| crystal | symmetry | system | functional | remark | result |
|---|---|---|---|---|---|
| otherwise clean InP(110) surface | - | reaction Ga(CH3)2* → GaCH3* + CH3* (decomposition of an adsorbed fragment; the group's CH3 moves to a surface In atom that is bonded to its site, and its Ga atom bonds to a surface P atom that is two bonds from its site) at two bonded surface atoms (In-CH3 and P-Ga(CH3)2), in-plane supercell area 1.47 nm² | transition-state theory on ωB97M-V//r²SCAN+rVV10 | r2SCAN+rVV10 missed its lab check on barriers | lg(k/s⁻¹) at 400 °C 5.8; lg(k/s⁻¹) at 550 °C 7.1; lg(k/s⁻¹) at 700 °C 7.9 |
| Pd_Si defect 2.8 Å beneath the Si/Ti-terminated (131) surface of C54 TiSi2 | - | c > b > a cell setting | RPBE on rescaled rev-vdW-DF2 geometries | the same calculation in rev-vdW-DF2 missed its lab check on pure metals | ΔE_sub (Pd from Pd(s), Si to Si(s)) 0.68 eV; segregation energy ΔE_seg referenced to a like site 4.6 Å beneath the surface (negative values favour this site) -0.43 eV |
| Al(N(CH3)2)2Cp adsorbed on the Al/Ru-terminated RuAl(110) surface | - | - | rev-vdW-DF2 | this method missed its lab check on binding energies; an adsorbate's ring lies on the surface, and has nearly left its metal | ΔG of adsorption at 200 °C and a pressure of 10 Pa, harmonic adsorbate model -2.35 eV; ΔG of adsorption at 300 °C and a pressure of 10 Pa, harmonic adsorbate model -1.97 eV; ΔG of adsorption at 400 °C and a pressure of 10 Pa, harmonic adsorbate model -1.60 eV |
| bimolecular gas-phase addition step HF + OsO4 → OsO3(OH)F | - | - | PBE0-D3(BJ)//ωB97X-D3(BJ) | not checked against measurements | molar reaction enthalpy Δ_rH at T = 298 K 56.0 kJ/mol |
| O_i near the SiO2/Si0.5Ge0.5(001) interface, Si0.5Ge0.5 coherently strained to Si | - | in Si0.5Ge0.5, 0.1 Å from interface 1, bonds to 2 Si in charge state 0, to 2 Si in charge state -2 | DFT-HSE06 | one site in one model; one charge is only metastable; its rebonding leaves an atom further out short of a bond; this method missed its lab check | ε(0/-1) − E_VBM, Si0.5Ge0.5 3.11 eV; thermodynamic transition level (0/-1), energy below the conduction band edge of Si0.5Ge0.5 -2.38 eV; ε(0/-1) − E_VBM, a-SiO2 7.11 eV; trap level (0/-1) below E_C of a-SiO2 0.37 eV; ε(0/-2) − E_VBM, Si0.5Ge0.5 1.77 eV; thermodynamic transition level (0/-2), energy below the conduction band edge of Si0.5Ge0.5 -1.03 eV |
| Si(111), with one H on each top Si atom, then modified (added HCl: 0.9 per nm²) | - | recoil ejection of H from the surface, kick along the outward normal to the H atom, which has 1 H-Si bond to the surface and is outermost, 1.15 nm² cell at 0 K | DFT-r2SCAN | Bader's method divides the host's own bonds unreliably | average net atomic charge (Bader) per Si atom bonded to it before the recoil is applied 0.62 e |
| ordered Hf0.5Zr0.5O2 | Pc, no. 7 | nitrogen-silicon pair (N_O–Si_Hf), polar orthorhombic phase, Hf and Zr in alternate (001) planes, charge +3, at a 3-fold site of O, C1 symmetry, local vibrational mode: the 2nd highest of 2 | HSE06 at r²SCAN's lattice | its lab check passed, but had no case like this | harmonic wavenumber ν̃ 864 1/cm |
| monoclinic HfO2(001) on amorphous SiO2 | - | O atom (bonded to 3 Si at 1.77 to 1.88 Å; 2.2 Å from the defect's centre; 2.6 Å into the amorphous SiO2 from the interface) at an O vacancy (charge +2; 4.6 Å into the amorphous SiO2 from the interface) in a stack | PBEsol ΔSCF on HSE06 geometries | atoms' shifts narrowly missed their lab check; one small model of the interface | ΔBE (O 1s, same atom, with defect minus without) 2.96 eV; O 1s chemical shift due to initial-state effects, relative to the same atom in the defect-free system 3.36 eV; final-state relaxation contribution to the O 1s BE shift vs. the same atom with no defect -0.40 eV |